At the DFT-PBEsol level, Ru2N (R-3m) shows an a-axis length of 2.720 Å, a c of 15.16 Å, a mass density of 11.08 g cm⁻³, a mean NN distance of 2.116 Å and a minimum atomic pair distance r_min of 2.116 Å. According to DFT-PBE, beta-tin(IV) nitride (P6_3/m) has an a-axis length of 8.939 Å, a c of 3.472 Å, a mass density of 5.698 g cm⁻³, a mean NN distance of 2.052 Å and a minimum atomic pair distance r_min of 2.048 Å. Experiment gives Sn3N4 (γ, spinel, Fd-3m) a density of 7.42 g/cm³. At the PBE+D3(BJ) level, BiSbSe2Br2 (P2_1/m) shows an a-axis length of 8.217 Å, a b of 4.052 Å and a c of 10.36 Å. According to DFT-PBEsol, a chlorine atom occupying a tellurium lattice site (next to 3 Al and 1 Cu) in copper aluminum telluride (P3m1) (doped with 25% chlorine) has an a-axis length of 4.248 Å, a c of 6.382 Å, an average distance from the dopant site to its 4 nearest neighbors of 2.748 Å and a lattice volume change on a per-atom basis of -7.856 %.